## aqueous [GeF(OH)3(H2O)], trigonal bipyramidal, singlet
ωB97M-V/SMD//B3LYP-D4 with no outer waters results
Wiberg index W_Ge–F: 0.54
smallest WBI between Ge and coordinated OH⁻: 0.75
highest Wiberg bond index (WBI) between Ge and a hydroxide ligand: 0.76
Wiberg bond index (WBI) of the Ge–water bond: 0.29